Simulation summary

optB88-vdW run on tetragonal BiYZr in #129 (remark: without LO-TO splitting) finished: highest Γ-point phonon frequency = 206 cm⁻¹